Simulation summary

amorphous HfO2 with 6.7 F per nm², MoF6 adsorbed, 1.19 nm² cell by transition-state theory on ωB97M-V//r2SCAN+rVV10 (remark: not checked against measurements; includes a rearrangement of the surface; one patch of a glass that a learned potential made; the slab has a lower form) => Arrhenius activation energy of molecular desorption at 250 °C 1.60 eV, log10[k_des,mol (s⁻¹)] at 150 °C -1.1, log10[k_des,mol (s⁻¹)] at 250 °C 2.6, log10[k_des,mol (s⁻¹)] at 350 °C 5.0, log10[k_des,mol (s⁻¹)] at 450 °C 6.8
amorphous In-Ga-Zn oxide (In:Ga:Zn = 5:1:3), O atom (bonded to 1 In and 2 Ga at 1.85 to 2.20 Å), defect-free, quenched sample 2 by r2SCAN (remark: such values missed their lab check; a learned potential made the glass) => oxygen-17 quadrupolar coupling C_Q 4.87 MHz, η (EFG) 0.20
Ru [P6_3/mmc, #194], close-packed steps, alternately of type A and type B, between (0001) terraces, stepped (01-16) face without reconstruction, monolayer steps, 7.0 Å terrace width, two alternating step edges averaged by LDA on rescaled PBEsol geometries (remark: such dipoles came out smaller than the few measured ones) => step-induced dipole moment μ per edge repeat (μ > 0 lowers the work function) 0.196 D
F-Si(100)(2×1) with one Si-F bond on each dimer atom, one impact of a neutral 5 eV Cl atom, incident along the normal, on a line that passes 1.31 Å from Si 2.5 Å below the top and 0.63 Å from Si 3.9 Å below the top, slab at 0 K, depths below the host's highest atom, negative above it by r2SCAN molecular dynamics (remark: one trajectory, not a mean) => nearest-neighbor distance dNN of the projectile at 73.8 fs 2.68 Å, nearest-neighbor distance dNN of the projectile at 86.4 fs 2.36 Å, nearest-neighbor distance dNN of the projectile at 97.7 fs 2.11 Å, nearest-neighbor distance dNN of the projectile at 106.5 fs 2.12 Å, nearest-neighbor distance dNN of the projectile at 175.5 fs 2.47 Å, nearest-neighbor distance dNN of the projectile at 229.5 fs 2.43 Å
gas-phase reaction HfCpCl3 → HfCl3 + Cp by RPBE//PBE0-D3(BJ) (remark: not checked against measurements) => ΔrH(298 K) 351.9 kJ mol⁻¹
H2 adsorbed on Al-terminated RuAl(100) precovered with 1.9 tmm per nm², 1.07 nm² cell, tmm: trimethylenemethane by optB88-vdW//rev-vdW-DF2 (remark: the same calculation in rev-vdW-DF2 missed its lab check on clean surfaces) => adsorption energy (negative values indicate binding) -0.09 eV, adsorption energy penalty vs. the clean surface (positive = weaker binding) -0.03 eV
cobalt on Si sites in the B20 CoSi(001) / N-terminated TiN(111) coincidence interface, interface area per antisite atom 1.15 nm², commensurate at 6:15 surface cells, 0° twist, TiN strains 1.5% / -2.4% by r2SCAN (remark: this method missed its lab check; an idealized interface, with no sites tried inside the TiN; the host has moments that may be an artifact; the interface was relaxed in a higher electronic state) => Rice–Wang ΔW_sep per antisite atom (TiN fracture surface, < 0 embrittling) 1.09 eV, change in work of separation normalized by interface area, antisite atom on the TiN fracture surface 0.15 J/m²
wurtzite AlN [P63mc], B on Al's site next to a vacancy of Al, charge -2, spin 1/2, about C1 symmetry, nucleus: N with 1 B at 1.68 Å and 3 Al at 1.92 to 1.94 Å, 2.5 Å from the atom with the most spin by HSE06 => ¹⁴N Fermi contact hyperfine constant 16.8 MHz, nitrogen-14 anisotropic hyperfine parameter (A∥ − a)/2 4.03 MHz, ¹⁴N nuclear quadrupole coupling constant 1.49 MHz, quadrupole asymmetry parameter 0.16, atomic spin population (Voronoi partitioning) 0.074 electrons, site-projected net spin of s character (PAW sphere) 0.007 electrons
one tantalum atom on an unsupported hexagonal BN monolayer with a 21.8° tilt boundary of five- and seven-membered rings, with B-B bonds, at the saddle point for penetration through the sheet by r2SCAN+rVV10 => height above the mid-plane of the sheet 0.25 Å, net Bader charge of Ta 1.49 e, m_Hirshfeld(Ta) 0.84 μ_B, total magnetization 1 μ_B, shortest Ta-N distance 1.95 Å, shortest Ta-B distance 2.06 Å
β-Ga2O3 [C2/m], vacancy of Ga, charge -2, spin 1/2, on the Ga site with 4 O at a mean 1.84 Å, about Cs symmetry, nucleus: Ga with 6 O at 1.91 to 2.11 Å, 1.98 Å from the atom with the most spin, mean of 2 alike by HSE06 (remark: the state is in doubt) => ⁶⁹Ga quadrupole coupling constant 11.7 MHz, quadrupole asymmetry parameter 0.38, atomic spin population (Voronoi partitioning) -0.007 electrons, site-projected net spin of s character (PAW sphere) -0.005 electrons, integrated p spin density inside the atomic PAW sphere -0.008 electrons, d-orbital spin population in the atom's PAW sphere 0.001 electrons
amorphous In-Ga-Zn oxide (In:Ga:Zn = 1:3:6), O atom (of those within 4 Å) whose 1s level changes most at an O vacancy (charge +2) by LAK ΔSCF on r2SCAN geometries (remark: not checked against measurements; a learned potential made the glass; some sites aren't minima in HSE06; some sites include a lasting rearrangement of the glass) => site-to-site variation (1σ) in the O 1s core-level shift across 17 sites 0.48 eV
ZnInGaO4 [R3m, #160], iridium incorporated on the indium sublattice by r2SCAN (remark: the spin is unsure) => number of unpaired electrons per defect of charge +3 3, number of unpaired electrons per defect of charge +2 2, number of unpaired electrons per defect of charge +1 1, number of unpaired electrons per defect of charge 0 0.0, m_loc(Ir), q = +3, PAW-sphere projection 1.50 μ_B, m_loc(Ir), q = +2, PAW-sphere projection 1.22 μ_B
Ge(100)-(2×1), with one H on each dimer atom, etch step (*Ge)GeF3 + HF(g) + HF(g) → *GeH + GeF4(g) + HF(g) (HF breaking the last Ge-Ge back bond, with a second HF as the proton's relay; once the site has reacted with 2 HF), 1.28 nm² cell by rev-vdW-DF2//r2SCAN+rVV10 (remark: r2SCAN+rVV10 missed its lab check on barriers; a barrierless path may exist; other bonds change too; the products lie above the transition state; the saddle covers only part of the step) => E(TS) − E(adsorbed reactants) 1.53 eV, ΔE‡ measured from the separated reactants 0.77 eV
Au [Fm-3m], Ge on Au's site by PBEsol + defect scattering theory => specific residual resistivity (dilute limit) 5.50 μΩ cm per at.%
gas-phase fragmentation of the BH(CO)⁻ anion to BH⁻ and neutral CO by ωB97M-V//ωB97X-D3(BJ) (remark: not checked against measurements) => ΔE of dissociation at 0 K 2.84 eV
Al(N(CH3)2)(CH3) adsorbed on Mo(321) by RPBE//rev-vdW-DF2 (remark: the same calculation in rev-vdW-DF2 missed its lab check) => formation energy relative to Al(s), CH4(g), NH3(g) and H2(g) 1.19 eV
(0001) face of bare cobalt, ordered monolayer of the thiol C11H24OS (R-SH → RS* + ½ H2, R = 11-hydroxyundecyl), 1-molecule cell, 4.76 molecules/nm² by BEEF-vdW on rev-vdW-DF2 geometries (remark: not checked against measurements; uncertain by about 0.2 μB) => FM slab spin moment difference, coated minus uncoated -0.5 μB per molecule
aqueous-phase scission of the silicon–oxygen bond in SiF3-OSiF3 (a molecular model for SiO2) by the F⁻ ion, microsolvated by 3 extra waters, 1 mol/L etchant, associative route by PBE0-D3(BJ)/SMD//B3LYP-D4 (remark: this method missed its lab check) => Gibbs free energy of activation ΔG‡ at 25 °C for the greatest climb from the reactants or any previously reached minimum 37.1 kJ mol⁻¹, log10(k_Eyring/s⁻¹) per bond at 25 °C with 1 mol/L etchant 6.3
TiN (100), bare, (2,4-dimethylpentadienyl)(ethylcyclopentadienyl)ruthenium adsorbed on a full inhibitor layer of trimethoxy(propyl)silane (bound by Si(nPr)(OMe)3 → SiC5H13O2* + CH3O*; 1.7 per nm²), less one molecule per cell,, simulation cell cross-section 1.78 nm² by transition-state theory on rev-vdW-DF2//r2SCAN+rVV10 (remark: not checked against measurements; its electronic state is in doubt; with estimated vibrations) => Arrhenius activation energy of molecular desorption at 250 °C 0.72 eV, log10[k_des,mol (s⁻¹)] at 150 °C 10.3, log10[k_des,mol (s⁻¹)] at 250 °C 12.0, log10[k_des,mol (s⁻¹)] at 350 °C 13.1
Pt2CuIn [P4/mmm, #123] by PBEsol + Boltzmann transport with electron-phonon scattering (remark: the same calculation in r2SCAN missed its lab check) => a-axis phonon-limited resistivity at 295 K 8.83 uOhm cm, electrical resistivity due to phonon scattering at 295 K, current along c 5.37 uOhm cm, resistivity due to phonon scattering at T = 295 K (1/σ_avg, with σ averaged over directions) 7.27 uOhm cm, carrier mean free path of the electrons at 295 K, as the ρλ product over the electron-phonon resistivity 21.1 nm
gas-phase dissociation SiMe3(NHtBu) → SiMe2(NHtBu) + CH3 by ωB97M-V//ωB97X-D3(BJ) (remark: not checked against measurements) => dissociation energy at 0 K 3.97 eV
gaseous IrHCl3, name: trichlorohydridoiridium by ωB97M-V//ωB97X-D3(BJ) => negative-ion energy change on relaxing from the neutral's geometry -0.40 eV
gaseous Hf(NMe2)(OMe), name: (dimethylamido)(methoxo)hafnium by ωB97M-V//ωB97X-D3(BJ) => Hf 6s character of the orbital vacated on vertical ionization 64 %, Hf 5d character of the orbital vacated on vertical ionization 28 %, hole-orbital weight outside the occupied free-atom shells (vertical ionization) 5 %, RMS radius of the orbital vacated by vertical ionization 1.9 Å
HCHO* dissociation to CH2* + O* over the hexagonal MoSi2(10-11) surface with Si termination by harmonic transition-state theory on rev-vdW-DF2 (remark: this method missed its lab check on barriers) => log10 of the forward rate constant in s⁻¹ at 200 °C 3.2, log10 of the forward rate constant in s⁻¹ at 300 °C 5.0, log10 of the forward rate constant in s⁻¹ at 400 °C 6.2, common logarithm of the rate constant of the back reaction in s⁻¹ per site, at 300 °C and unit coverages -4.4, log₁₀ of the surface reaction probability per collision from the gas phase at 300 °C 0.0